Simulation summary

Calculations on Sr5Ca3Ni2S12 (space group R32) with PBEsol yield a mixing enthalpy with respect to R-3c Ca4NiS6 and R-3c Sr4NiS6 of 19.46 meV atom⁻¹.